Simulation summary

Within RPBE//r²SCAN+rVV10, the etch step (*O)2TiF2 + HCl(g) → (*O)TiClF2 + *OH (HCl breaking the Ti-O back bond; once the site has reacted with 1 HF; Ti in place of the reacting Si atom; the site also has a dative bond to *OH) on α-cristobalite SiO2 cut along the (101) plane and hydroxylated to 4.9 Q³ Si–OH groups per nm² (1.63 nm² surface cell) (remark: not checked against measurements) is found to have an initial-state adsorption energy E_ad (negative for binding) of -0.10 eV and a ΔE (separated reactants → product) of 0.31 eV.
An F atom (in F5Mo; bonded to Mo; accepting 2 H bonds from O) of reacted MoF6 (split into F5MoO (with O from the slab, with no bond to the surface) and F (on Al)) on amorphous Al2O3 with a surface OH density of 7.2 nm⁻² (coverage = 0.90/nm2) was studied in r²SCAN ΔSCF on r²SCAN+rVV10 geometries (remark: its lab check passed, but had no case like this; one small patch, and a learned potential made the glass; the surface is metastable, as it has a lower form; includes a rearrangement of the slab; other products may be lower), where its fluorine 1s ionisation energy referred to the adsorbate-free surface's vacuum level after calibration against a single measured line equals 689.74 eV.
Within RPBE//rev-vdW-DF2, SiH3SiH2 adsorbed on the Ru(10-11) surface (remark: the same calculation in rev-vdW-DF2 missed its lab check; some starts fell apart, so it may be short-lived) is found to have a formation energy referenced to gas-phase SiH4 and H2 of -1.97 eV.
Within vdW-DF2, Hf(OiPr)4 adsorbed on bare Co(0001) (molecularly adsorbed at 0.68 per nm²) (remark: the same calculation in r2SCAN+rVV10 missed its lab check; counts from the monomer, though the vapour can be largely dimers) is found to have an adsorption energy E_ads (negative = exothermic) of -1.19 eV.
Within rev-vdW-DF2 on r²SCAN+rVV10 geometries, a free-standing h-BN monolayer with one B vacancy and one Ar atom on its surface (at the transition state for permeation) is found to have a net magnetic moment of 1 μB, a size of the largest atomic moment that opposes the main one (in its PAW sphere) of 0.48 μB and a size of the largest atomic moment (in its PAW sphere) of 0.54 μB.
Within r²SCAN, interfacial Mg at coincident Mo(110)/Ru(0001) (areal solute density 1/1.05 nm⁻², commensurate 15:16 surface cells, θ = 24.7°, ε(Ru) = 3%, 0.9%) (remark: this method missed its lab check; an idealized interface, with no sites tried inside the Ru) is found to have a Δ(2γ_int) per solute atom in the Rice-Wang model, solute on the Mo fracture surface (negative = embrittling) of -0.90 eV and a ΔW_sep (solute on the Mo fracture surface) of -0.14 J m-2.
Within DFT-LDA, perovskite-phase CaTiO3 with 1 magnesium and 2 tantalum co-substituted for titanium in every 8 formula units (most favorable arrangement found, cell and ions relaxed, space group P1, referred to pseudo-cubic axes a ≤ b ≤ c) (remark: not checked against measurements) is found to have an a of 3.787 Å, a lattice constant b of 3.803 Å, a unit-cell dimension c of 3.817 Å, a unit-cell volume per formula unit (V/Z) of 54.94 Å^3, a mean interoctahedral B–X–B bond angle of 151.2 ° and a maximum angular distortion of the unit cell from 90° of 1.6 °.
Within PBE0-D3(BJ)//ωB97X-D3(BJ), gaseous SnClI2 (name: chlorodiiodotin) (remark: not checked against measurements) is found to have an IE_v of 8.56 eV, an adiabatic ionisation energy of 7.98 eV and an adiabatic EA of 3.85 eV.
Within r²SCAN+rVV10, an unsupported 8-cation-layer Hf0.5Zr0.5O2 (112) slab cleaved from the tetragonal P42/nmc phase (indexing cell: 3.6 × 3.6 × 5.2 Å, cation order: alternating Hf/Zr planes, HF coverage: 1 per 37 Å² cell on each face) (remark: not checked against measurements; it may have no barrier to the lower form; only metastable) is found to have an E_surf (mean of both faces, relative to the crystal and free HF at 0 K) of 0.7 J m-2, a relative energy (references: bulk monoclinic P21/c and free HF, 0 K) of 288.5 meV per cation and an energy relative to the most stable structure found for this film of 20 meV per cation.
the gas-phase reaction SiMe3(Me-amd) → SiMe2(Me-amd) + Me (Me-amd: N,N'-dimethylacetamidinato) was studied in a collision-limit estimate on CCSD(T)//PBE0-D3(BJ) (remark: not checked against measurements), where its log₁₀ of the upper-bound high-pressure-limit rate coefficient in s⁻¹ at 200 °C equals -20.2, its log₁₀ of the upper-bound high-pressure-limit rate coefficient in s⁻¹ at 300 °C equals -13.4 and its log₁₀ of the upper-bound high-pressure-limit rate coefficient in s⁻¹ at 400 °C equals -8.6.
Within r²SCAN+rVV10, the etch step *AlF2 + HF(g) → *AlF2-F + H (on 1 N) (HF splitting its H-F bond) on AlN(0001), with three F for every four top Al atoms (1.00 nm² cell) (remark: one edge is a state of the slab's back; the polar slab has an unscreened field) is found to have a highest occupied orbital energy of the initial slab on the absolute vacuum scale of -8.38 eV and a vacuum-aligned LUMO level of the starting slab of -4.91 eV.
An oxygen–hafnium divacancy in o-HfO2 (Pca21, No. 29) (charge -3, spin 1/2, on the O site with 3 Hf at a mean 2.10 Å, about C1 symmetry, nucleus: Hf with 6 O at 2.01 to 2.24 Å, 3.5 Å from the atom with the most spin) was studied in r²SCAN on HSE06 geometries (remark: the electron may be partly the host's own), where its net unpaired spin inside the atomic Voronoi polyhedron equals 0.251 electrons.
Within PBEsol ΔSCF on r²SCAN geometries, an oxygen divacancy in alpha-SnO (charge 0, atom: O with 4 Sn at 2.21 to 2.26 Å, 2.6 Å from the defect) (remark: such values missed their lab check) is found to have an O 1s core-electron binding energy shift (ΔCEBE) relative to the pristine lattice of -0.01 eV.
Within GGA-PBEsol, planar-constrained hexagonal h-Al0.67Sc0.33N with 2.08% of the cations replaced by B (zero pressure, one Al31Sc16BN48 SQS) (remark: not checked against measurements) is found to have an energy difference from the wurtzite phase, E − E_wurtzite of 56.6 meV per formula unit.
HfCl4 adsorbed on a full inhibitor layer of isopropanol (bound by iPrOH → C3H7O* + ½ H2; 4.0 per nm²) on W(110) (clean surface) (1.48 nm² supercell) was studied in r²SCAN+rVV10 (remark: it binds more strongly between the inhibitors), where its nearest-neighbour distance from the molecule's Hf to inhibitor H equals 3.06 Å, its height of the precursor's Hf relative to the undisturbed layer's topmost non-H atom equals 3.4 Å and its Bader charge of the adsorbate equals -0.05 e.
Within r²SCAN ΔSCF, an In atom (neighbours O at 2.12, 2.18, 2.23, 2.28 and 2.30 Å; H at 1.91 Å; nearest metal In at 3.15 Å; 1.91 Å from the defect) at interstitial H (charge -1; as H on metal; nearest metals In at 1.9 Å, In at 1.9 Å, In at 3.0 Å, In at 3.1 Å and In at 3.4 Å) in amorphous InZnO_x (In/Zn = 2/1) (remark: not checked against measurements; a learned potential made the glass; the structure isn't a minimum in HSE06; usually not the lowest form at this charge; without the cell's charged background, about 0.2 eV higher per unit of positive charge) is found to have an In 3d XPS binding energy shift vs. the mean over In atoms in the defect-free film of -0.13 eV.
Within r²SCAN+rVV10, the reaction Si-C + NH3 → Si-NH2 + H-C of one molecule with one Si-C bond in a-SiC:H with 42 at.% H (modeled as Si40C44H60) (at one 1.91 Å bond picked as typical, with the attacked Si bonded to 4 C, and the leaving C to 1 H and 3 Si at angles of 107°, 111° and 115° to the bond, in the product) (remark: the glass is a bond-switching model; other bonds change too) is found to have a distance between the attacked Si and the leaving C of 3.09 Å, a separation between the Si under attack and the incoming molecule's N of 1.85 Å, a N(molecule)–H(transferred) distance of 2.06 Å and a distance d(C–H) between the leaving and transferred atoms of 1.08 Å.
Within PBE0-D3(BJ)//ωB97X-D3(BJ), the gas-phase dissociation SiMe2(OSiMe3)2 → CH3Si(O)(CH3)OSi(CH3)3 + SiMe3 (parent molecule: octamethyltrisiloxane) (remark: not checked against measurements) is found to have a BDE(0 K) of 5.65 eV.
Within optB88-vdW//rev-vdW-DF2, the reaction CH3CH2CH2* → CH3CHCH2* + H* on Rh(211) (remark: the same calculation in rev-vdW-DF2 missed its lab check) is found to have an activation energy from the adsorbed reactant of 0.17 eV.
Within r²SCAN, an In atom (bonded to 5 O; 3.96 Å from the defect) at an O vacancy holding one H (charge -1; as H on metal; the missing O was bonded to 2 In and 1 Ga; nearest metals In at 1.9 Å, In at 2.1 Å, Ga at 2.9 Å, In at 3.1 Å and Ga at 3.2 Å) in amorphous In-Ga-Zn oxide (In:Ga:Zn = 4:2:3) (remark: not checked against measurements; a learned potential made the glass; it may ionize in a larger cell; metals trap two of the electrons, and in HSE06 such forms are almost never as stable as charge +1; includes a lasting rearrangement of the glass; without the cell's charged background, about 0.2 eV higher per unit of positive charge; with the core hole its sign may differ) is found to have an initial-state In 1s binding energy relative to the average for indium in the defect-free film of -0.02 eV and an initial-state In 1s core-level shift (CLS) from the same atom's binding energy in the pristine structure of -0.09 eV.
Within RPBE//r²SCAN+rVV10, the reaction RuCp2 → C10H9Ru* + H* (by C-H scission; RuCp2 = bis(cyclopentadienyl)ruthenium) on Pt(111) (clean surface) (1.07 nm² supercell) (remark: not checked against measurements; its electronic state is in doubt) is found to have a reaction energy to the adsorbed products, relative to the separated reactants of 1.15 eV.
the gas-phase dissociative electron attachment e⁻ + HNsBu2 → NsBu2⁻ + H (parent molecule: di-sec-butylamine) was studied in r²SCAN-D4//ωB97X-D3(BJ) (remark: not checked against measurements), where its thermodynamic threshold energy at 0 K equals 2.92 eV.
gaseous HfOBr2⁺ (doublet, cation of: dibromooxohafnium) was studied in ωB97X-D3(BJ), where its zero-point energy equals 0.097 eV.
magnesium- and tungsten-codoped wurtzite GaN, with 6.25% and 2.08% of cation sites occupied, respectively (zero pressure, one Ga44Mg3WN48 SQS) was studied in r²SCAN+rVV10 (remark: the same calculation in HSE06 missed its lab check), where its calculated electronic band gap (counting any defect levels) equals 1.8 eV.